Calculated properties

Q: What does hybrid DFT (HSE06) give for Hf2N2Se [#194]?
A: The electronic permittivity is 8.07, the refractive index is 2.84, the birefringence is 0.109, the reflectance below the gap is 0.230 and the electronic polarisability is 12.5 Å³ per formula unit.

Task: estimate the hybrid DFT (HSE06) result for CuZrF6·4H2O [#14].
Answer: electronic permittivity 2.17, refractive index 1.47, birefringence 0.045, reflectance below the gap 0.037 and electronic polarisability 13.1 Å³ per formula unit

Task: estimate the r2SCAN and HSE06 result for Cu2MoO5 [#12].
Answer: electronic permittivity 4.05, ionic permittivity 4.60, refractive index 2.01, birefringence 0.168, reflectance below the gap 0.113 and electronic polarisability 12.8 Å³ per formula unit

Task: estimate the hybrid DFT (HSE06) result for Sr11Ru4O24 [#88].
Answer: electronic permittivity 5.28, refractive index 2.30, birefringence 0.037, reflectance below the gap 0.155 and electronic polarisability 76.2 Å³ per formula unit

Q: What does r2SCAN and r2SCAN+rVV10 give for Ba8As5F [#82] (remark: has imaginary modes)?
A: The electronic permittivity is 8.03, the refractive index is 2.83, the birefringence is 0.135, the reflectance below the gap is 0.229, the electronic polarisability is 79.4 Å³ per formula unit and the highest polar longitudinal frequency is 181 cm-1.

Task: estimate the DFT (r2SCAN) result for potassium calcium carbonate fluoride [#187].
Answer: electronic permittivity 2.33, ionic permittivity 5.08, refractive index 1.53, birefringence 0.116, reflectance below the gap 0.043 and electronic polarisability 7.30 Å³ per formula unit

Q: What does DFT (r2SCAN) give for Ag2InAsS4 [#1]?
A: The electronic permittivity is 9.54, the ionic permittivity is 8.80, the refractive index is 3.09, the birefringence is 0.181, the reflectance below the gap is 0.261 and the electronic polarisability is 29.7 Å³ per formula unit.

Q: What does DFT (r2SCAN) give for RBBF [#155]?
A: The electronic permittivity is 2.16, the ionic permittivity is 2.67, the refractive index is 1.47, the birefringence is 0.071, the reflectance below the gap is 0.036 and the electronic polarisability is 7.49 Å³ per formula unit.
In experiments on it, the size of the birefringence is 0.073 (at 694.3 nm).

Task: estimate the hybrid DFT (HSE06) result for Ca4AsNTe [#63].
Answer: electronic permittivity 6.73, refractive index 2.59, birefringence 0.081, reflectance below the gap 0.197 and electronic polarisability 26.7 Å³ per formula unit

Task: estimate the r2SCAN+U and HSE06 result for Ag2MgFeF7 [Imma] (remark: has imaginary modes).
Answer: electronic permittivity 2.50, refractive index 1.58, birefringence 0.016, reflectance below the gap 0.051, electronic polarisability 11.5 Å³ per formula unit and highest polar longitudinal frequency 601 cm-1

Task: estimate the r2SCAN+U and HSE06 result for Fe4O5 [#63].
Answer: electronic permittivity 7.03, ionic permittivity 16.1, refractive index 2.65, birefringence 0.232, reflectance below the gap 0.204 and electronic polarisability 14.4 Å³ per formula unit

Q: What does r2SCAN and r2SCAN+rVV10 give for MgZn3Te4 [#121]?
A: The electronic permittivity is 6.99, the ionic permittivity is 2.51, the refractive index is 2.64, the birefringence is 0.003, the reflectance below the gap is 0.204 and the electronic polarisability is 37.4 Å³ per formula unit.

Q: What does hybrid DFT (HSE06) give for alpha-MoO3 [Pnma]?
A: The electronic permittivity is 4.67, the refractive index is 2.16, the birefringence is 0.274, the reflectance below the gap is 0.135 and the electronic polarisability is 6.49 Å³ per formula unit.
In the lab, MoO3 (Pnma) shows an electronic permittivity of 5.7 and a refractive index of 2.3.

Task: estimate the hybrid DFT (HSE06) result for double perovskite barium dysprosium niobate.
Answer: electronic permittivity 4.22, refractive index 2.05, birefringence 0.000, reflectance below the gap 0.119 and electronic polarisability 18.7 Å³ per formula unit

Q: What does r2SCAN+rVV10 and HSE06 give for chromium(II) hydrazinium sulfate [#2]?
A: The electronic permittivity is 2.58, the ionic permittivity is 3.67, the refractive index is 1.61, the birefringence is 0.033, the reflectance below the gap is 0.054 and the electronic polarisability is 17.5 Å³ per formula unit.

Q: What does DFT (r2SCAN) give for Li3Y(BO3)2 [#14]?
A: The electronic permittivity is 2.79, the ionic permittivity is 4.77, the refractive index is 1.67, the birefringence is 0.065, the reflectance below the gap is 0.063 and the electronic polarisability is 10.9 Å³ per formula unit.

Q: What does hybrid DFT (HSE06) give for Lu4Zr3O12 [#1]?
A: The electronic permittivity is 4.06, the refractive index is 2.01, the birefringence is 0.042, the reflectance below the gap is 0.113 and the electronic polarisability is 29.0 Å³ per formula unit.

Q: What does hybrid DFT (HSE06) give for NaMoF6 [#12]?
A: The electronic permittivity is 1.95, the refractive index is 1.40, the birefringence is 0.007, the reflectance below the gap is 0.027 and the electronic polarisability is 7.61 Å³ per formula unit.

Task: estimate the hybrid DFT (HSE06) result for Cd2ZnTe2Se [#36].
Answer: electronic permittivity 6.75, refractive index 2.60, birefringence 0.026, reflectance below the gap 0.197 and electronic polarisability 28.3 Å³ per formula unit

Task: estimate the hybrid DFT (HSE06) result for CuCo2F9 [C2].
Answer: electronic permittivity 3.23, refractive index 1.80, birefringence 0.018, reflectance below the gap 0.081 and electronic polarisability 16.5 Å³ per formula unit

Q: What does hybrid DFT (HSE06) give for Ag2ZnSiO4 [#82]?
A: The electronic permittivity is 3.63, the refractive index is 1.91, the birefringence is 0.027, the reflectance below the gap is 0.097 and the electronic polarisability is 11.5 Å³ per formula unit.

Task: estimate the hybrid DFT (HSE06) result for Li2Ta4O11 [#167].
Answer: electronic permittivity 4.33, refractive index 2.08, birefringence 0.037, reflectance below the gap 0.123 and electronic polarisability 25.6 Å³ per formula unit

Task: estimate the DFT (r2SCAN) result for TbTaO4 [P2/c].
Answer: electronic permittivity 4.33, ionic permittivity 11.1, refractive index 2.08, birefringence 0.094, reflectance below the gap 0.123 and electronic polarisability 9.31 Å³ per formula unit

Q: What does hybrid DFT (HSE06) give for Ga4SnSe7 [Pc]?
A: The electronic permittivity is 6.55, the refractive index is 2.56, the birefringence is 0.111, the reflectance below the gap is 0.192 and the electronic polarisability is 49.1 Å³ per formula unit.

Task: estimate the r2SCAN and HSE06 result for CuAlCr4S8 [#216].
Answer: electronic permittivity 7.85, ionic permittivity 2.22, refractive index 2.80, birefringence 0.000, reflectance below the gap 0.225 and electronic polarisability 40.7 Å³ per formula unit

Q: What does DFT (r2SCAN) give for BaGa2SiS6 [#1]?
A: The electronic permittivity is 5.09, the ionic permittivity is 7.10, the refractive index is 2.26, the birefringence is 0.060, the reflectance below the gap is 0.149 and the electronic polarisability is 32.0 Å³ per formula unit.

Task: estimate the hybrid DFT (HSE06) result for Ba2BiInSe5 [Cmc21].
Answer: electronic permittivity 7.20, refractive index 2.68, birefringence 0.258, reflectance below the gap 0.209 and electronic polarisability 43.9 Å³ per formula unit

Task: estimate the DFT (r2SCAN) result for Zn2Sn3O8 [#186].
Answer: electronic permittivity 4.00, ionic permittivity 6.82, refractive index 2.00, birefringence 0.157, reflectance below the gap 0.111 and electronic polarisability 18.8 Å³ per formula unit

Task: estimate the hybrid DFT (HSE06) result for Ruddlesden-Popper Ba2ZrO4 [I4/mmm].
Answer: electronic permittivity 3.94, refractive index 1.98, birefringence 0.027, reflectance below the gap 0.109 and electronic polarisability 14.0 Å³ per formula unit

Task: estimate the hybrid DFT (HSE06) result for AgGaGeSe4 [I-4].
Answer: electronic permittivity 6.72, refractive index 2.59, birefringence 0.018, reflectance below the gap 0.196 and electronic polarisability 27.8 Å³ per formula unit

Task: estimate the hybrid DFT (HSE06) result for rock-salt lead selenide.
Answer: electronic permittivity 16.6, refractive index 4.08, birefringence 0.000, reflectance below the gap 0.367 and electronic polarisability 11.6 Å³ per formula unit
In experiments on it, the electronic permittivity is 23 (rock-salt) and the refractive index is 4.65 (at 1240 nm).

Task: estimate the DFT (r2SCAN) result for La2(CN2)NCl [#65].
Answer: electronic permittivity 4.73, ionic permittivity 11.6, refractive index 2.17, birefringence 0.096, reflectance below the gap 0.137 and electronic polarisability 16.9 Å³ per formula unit